DFT results

Formula & Space group & Case & Functional & Result & lab value \\
\hline
Fe$_2$Co$_2$Ga & R$\bar{3}$m, #166 & - & r²SCAN & volumetric mass density 8.49 g/cm^3; energy relative to the most stable decomposition products 46 meV atom⁻¹; cohesive energy (E$_{coh}$) 4.50 eV per atom; total DOS at the Fermi energy 0.50 per eV per atom & - \\
LuMoB$_4$ & Cmmm, #65 & - & r²SCAN & volumetric mass density 8.49 g/cm^3; cohesive energy (E$_{coh}$) 6.46 eV per atom; total DOS at the Fermi energy 0.049 per eV per atom & - \\
MnCoP & P4/nmm, #129 & - & r²SCAN+rVV10 & volumetric mass density 7.04 g/cm^3; cohesive energy (E$_{coh}$) 4.37 eV per atom; total DOS at the Fermi energy 0.375 per eV per atom & - \\
Ac$_2$AuTl & Fm$\bar{3}$m, #225 & spin-paired calculation & r²SCAN & volumetric mass density 10.94 g/cm^3; cohesive energy (E$_{coh}$) 3.77 eV per atom; total DOS at the Fermi energy 0.39 per eV per atom & - \\
stannite-type Cu$_2$FeGeSe$_4$ & - & - & r²SCAN & volumetric mass density 5.48 g/cm^3; energy relative to the most stable decomposition products 5 meV atom⁻¹; cohesive energy (E$_{coh}$) 3.63 eV per atom & density = 5.47 g/cm³ (tetragonal, calculated from X-ray cell) \\
CsNbNF3 & C2/m & - & r²SCAN & volumetric mass density 4.43 g/cm^3; energy relative to the most stable decomposition products -23 meV atom⁻¹; cohesive energy (E$_{coh}$) 5.17 eV per atom & - \\
KNiMnOF5 & Imm2 & - & r²SCAN+U & volumetric mass density 3.79 g/cm^3; energy relative to the most stable decomposition products 152 meV atom⁻¹ & - \\
La(CN$_2$)Cl & P2$_1$/m, #11 & - & PBE & volumetric mass density 4.36 g/cm^3; energy relative to the most stable decomposition products -22 meV atom⁻¹; cohesive energy (E$_{coh}$) 6.06 eV per atom & - \\